First-principles data

Q: What does DD-PBE0 on HSE06 geometries give for V_O-V_Ge in quartz-type germanium dioxide (charge +1, spin 1/2, about C1 symmetry, nucleus: Ge with 4 O at 1.70 to 1.92 Å, part of the defect, 4.25 Å from the atom with the most spin)?
A: The ⁷³Ge quadrupolar coupling constant is -70.0 MHz and the integrated spin magnetization in the atom's Voronoi volume is 0.000 electrons.

Task: estimate the PBEsol on HSE06 geometries result for Ge on Al's site next to interstitial O in alpha-Al2O3 (R-3c) (charge 0, spin 1/2, about C1 symmetry, nucleus: Ge with 6 O at 1.83 to 2.03 Å, part of the defect, 2.77 Å from the atom with the most spin) (remark: this charge is never the stable one).
Answer: ⁷³Ge quadrupolar coupling constant 29.4 MHz and integrated spin magnetization in the atom's Voronoi volume -0.004 electrons

Q: What does r2SCAN on HSE06 geometries give for the Ge_La defect in hexagonal lanthanum oxide (charge 0, spin 1/2, about C3v symmetry, nucleus: Ge with 4 O at 1.89 to 1.93 Å, part of the defect and with the most spin) (remark: this charge is never the stable one)?
A: The ⁷³Ge quadrupolar coupling constant is 22.4 MHz and the integrated spin magnetization in the atom's Voronoi volume is 0.426 electrons.

Q: What does r2SCAN on HSE06 geometries give for Ge_Al-Ga_Al in wurtzite aluminum nitride (P63mc, No. 186) (charge 0, spin 1/2, about Cs symmetry, nucleus: Ge with 4 N at 1.96 to 1.99 Å, part of the defect and with the most spin) (remark: this charge is never the stable one)?
A: The ⁷³Ge quadrupolar coupling constant is 15.9 MHz and the integrated spin magnetization in the atom's Voronoi volume is 0.272 electrons.

Q: What does r2SCAN on HSE06 geometries give for Ge_Ga-Cd_Ga in α-gallium nitride (charge +1, spin 1/2, about C1 symmetry, nucleus: Ge with 4 N at 1.83 to 1.89 Å, part of the defect, 3.92 Å from the atom with the most spin)?
A: The ⁷³Ge quadrupolar coupling constant is 14.4 MHz and the integrated spin magnetization in the atom's Voronoi volume is -0.001 electrons.